Calculated properties

| Formula | Space group | Functional | Average Bader volume of Sr [Å3] | Average Bader volume of Ca [Å3] | Average Bader volume of Ni [Å3] |
|---|---|---|---|---|---|
| Sr3CaNi | Pm-3m | DFT (r2SCAN) | 29.2 | 72.0 | 49.3 |